Calculated properties

With DFT (LDA), we obtain for InAlSe3 in R32 an elastic stiffness constant C<sub>44</sub> of 22.70 GPa, a ν (Hill average) of 0.335, a longitudinal sound velocity v<sub>l</sub> (polycrystalline) of 4.473 km/s, a polycrystalline transverse sound velocity of 2.231 km/s and a Debye temperature from elastic constants of 264.1 K.
Calculations on Ba<sub>2</sub>FeTaO<sub>6</sub> in P4/mmm, no. 123 with MACE-MPA-0 (machine-learned potential) yield an elastic stiffness constant C<sub>44</sub> of 84.39 GPa, a ν (Hill average) of 0.260, a longitudinal sound velocity v<sub>l</sub> (polycrystalline) of 5.868 km/s, a polycrystalline transverse sound velocity of 3.344 km/s and a Debye temperature from elastic constants of 459.7 K.
Calculations on L12 Ni3Fe in Pm-3m with DFT-PBEsol yield an elastic stiffness constant C<sub>44</sub> of 144.9 GPa, a maximum spin magnetic moment on a single atom of 2.829 μ_B, a ν (Hill average) of 0.293, a longitudinal sound velocity v<sub>l</sub> (polycrystalline) of 6.339 km/s, a polycrystalline transverse sound velocity of 3.431 km/s and a Debye temperature from elastic constants of 518.8 K. Experiment gives it a C44 of 124 GPa (298 K) and an ordered moment of 2.97 μB (Cu3Au type (L1_2), for Fe, 298 K, neutron diffraction and magnetization). Experiment gives Ni3Fe (phase not stated) a Debye temperature of 400 K (calorimetric, approximate value, specific heat).
Calculations on Mn<sub>3</sub>Rh<sub>2</sub>Al<sub>3</sub> in P-6m2, no. 187 with SevenNet-0 (machine-learned potential) yield an elastic stiffness constant C<sub>44</sub> of 30.05 GPa.
Calculations on Fe2CoPd5 in P4/mmm with PET-OMat-S (machine-learned potential) yield an elastic stiffness constant C<sub>44</sub> of 99.84 GPa.
With PET-MAD-S 1.6+D3(BJ) (machine-learned potential), we obtain for In<sub>7</sub>GaTeSe<sub>7</sub> in P3m1, no. 156 an elastic stiffness constant C<sub>44</sub> of 9.77 GPa and a ν (Hill average) of 0.269.
Calculations on Al3As2Sb in P3m1 with PET-OMAD-S (machine-learned potential) yield an elastic stiffness constant C<sub>44</sub> of 29.96 GPa, a ν (Hill average) of 0.271, an empirically predicted hardness H<sub>V</sub> of 4.944 GPa, a longitudinal sound velocity v<sub>l</sub> (polycrystalline) of 5.154 km/s, a polycrystalline transverse sound velocity of 2.889 km/s and a Debye temperature from elastic constants of 327.9 K.
Calculations on rock-salt SnSb in Fm-3m, no. 225 with r²SCAN+D3(BJ) yield an elastic stiffness constant C<sub>44</sub> of 19.74 GPa.
Calculations on CdZn<sub>2</sub>In<sub>2</sub>O<sub>6</sub> in R3m, no. 160 with SevenNet-0 (machine-learned potential) yield an elastic stiffness constant C<sub>44</sub> of 30.99 GPa.
Calculations on InMnF<sub>3</sub> in R3m, no. 160 with DFT-PBEsol yield an elastic stiffness constant C<sub>44</sub> of 22.72 GPa, a maximum spin magnetic moment on a single atom of 4.458 μ_B, a ν (Hill average) of 0.365, a longitudinal sound velocity v<sub>l</sub> (polycrystalline) of 4.231 km/s, a polycrystalline transverse sound velocity of 1.951 km/s and a Debye temperature from elastic constants of 264.1 K.
With GFN1-xTB (tight binding), we obtain for InGaAlAs<sub>3</sub> in P3m1, no. 156 an elastic stiffness constant C<sub>44</sub> of 12.52 GPa, a ν (Hill average) of 0.367, an empirically predicted hardness H<sub>V</sub> of 2.651 GPa, a longitudinal sound velocity v<sub>l</sub> (polycrystalline) of 4.068 km/s, a polycrystalline transverse sound velocity of 1.862 km/s and a Debye temperature from elastic constants of 217.1 K.
With DFT-PBEsol, we obtain for NiZn<sub>3</sub> in Pm-3m, no. 221 an elastic stiffness constant C<sub>44</sub> of 79.69 GPa, a ν (Hill average) of 0.340, a longitudinal sound velocity v<sub>l</sub> (polycrystalline) of 4.868 km/s, a polycrystalline transverse sound velocity of 2.398 km/s and a Debye temperature from elastic constants of 346.1 K.